Calculated properties

Bi2Te7Cl8 (P-1) by r²SCAN shifted to the HSE06 gap with spin–orbit coupling -> index of refraction at 589 nm for light polarized 13° from the c-axis 2.77, refractive index for 589 nm light polarised at an angle of 23° to the a-axis 3.53, 589 nm refractive index along an indicatrix axis inclined at 21° to b 3.81
SrZnOS (Cmc2_1) by DFT-r2SCAN -> elastic constant C11 122 GPa, elastic constant C12 53.2 GPa, elastic constant C13 25.5 GPa, elastic constant C22 94.5 GPa, elastic constant C23 37.2 GPa, elastic constant C33 148 GPa